r²SCAN gives BaSrBi$_{4}$S$_{12}$ (C2/m, no. 12) a volume per atom of 29 Å3/atom.